Simulation summary

Mo₂PtPd₃ (Pmm2) was studied in DFT-r2SCAN, where its volume equals 14.9 Å³/atom. YMoGa (P4/nmm) was studied in r²SCAN+rVV10, where its volume equals 20.0 Å³/atom. CoMn (Pm3̄m) was studied in DFT-HSE06 (remark: doubtful), where its volume equals 14.0 Å³/atom. Au5SiP (P4/mmm) was studied in MACE-MPA-0 (machine-learned potential), where its volume equals 18.2 Å³/atom. Within DFT-PBEsol, RbNaAl₂Si₂ (P4mm) is found to have a volume of 24.6 Å³/atom. CdGa₂SiAs₄ (I4̄2m) was studied in MACE-MPA-0 (machine-learned potential), where its volume equals 24.3 Å³/atom. TiWRuAl3 (Amm2) was studied in DFT-HSE06, where its volume equals 14.7 Å³/atom. FeCoNi₂ (P4/mmm) (biaxially strained by +2% in the (001) plane) was studied in MACE-MPA-0 (machine-learned potential), where its volume equals 11.4 Å³/atom.